At the DD-PBE0 on HSE06 geometries level, an O–O defect pair (O_i–O_i) in hexagonal lanthanum oxide (charge -1, spin 1/2, about C1 symmetry, nucleus: La with 7 O at 2.34 to 2.75 Å, 4.83 Å from the atom with the most spin) (remark: this charge is never the stable one; the isotropic part lacks core polarization) shows a ¹³⁹La isotropic hyperfine coupling constant of 34.9 MHz and a ¹³⁹La dipolar hyperfine term A_dip (A∥ = A_iso + 2A_dip) of 6.48 MHz.

According to r2SCAN on HSE06 geometries, a C–La defect pair (C_O–La_Zr) in HZO (Pc) (polar orthorhombic phase, Hf and Zr in alternate (001) planes, charge 0, spin 1/2, on the O site with 1 Hf and 2 Zr at a mean 2.11 Å, about C1 symmetry, nucleus: La with 7 O at 2.33 to 2.97 Å and 1 C at 2.53 Å, part of the defect, 2.53 Å from the atom with the most spin) (remark: the isotropic part lacks core polarization) has a ¹³⁹La isotropic hyperfine coupling constant of -44.5 MHz and a ¹³⁹La dipolar hyperfine term A_dip (A∥ = A_iso + 2A_dip) of 7.78 MHz.

According to HSE06 hybrid DFT, a C–La defect pair (C_O–La_Al) in α-alumina (R-3c) (charge -1, spin 1/2, about C1 symmetry, nucleus: La with 7 O at 2.15 to 3.03 Å and 1 C at 2.32 Å, part of the defect, 2.32 Å from the atom with the most spin) (remark: the isotropic part lacks core polarization) has a ¹³⁹La isotropic hyperfine coupling constant of 552 MHz and a ¹³⁹La dipolar hyperfine term A_dip (A∥ = A_iso + 2A_dip) of 59.8 MHz.

According to PBEsol on HSE06 geometries, a La–vacancy defect pair (La_Zr–V_O) in monoclinic zirconia (P21/c) (charge -2, spin 1/2, on the O site with 3 Zr at a mean 2.09 Å, about C1 symmetry, nucleus: La with 7 O at 2.26 to 3.16 Å, part of the defect, 3.57 Å from the atom with the most spin) (remark: hardly checked against measurements for such a metal; the isotropic part lacks core polarization) has a ¹³⁹La isotropic hyperfine coupling constant of 21.7 MHz and a ¹³⁹La dipolar hyperfine term A_dip (A∥ = A_iso + 2A_dip) of 6.51 MHz.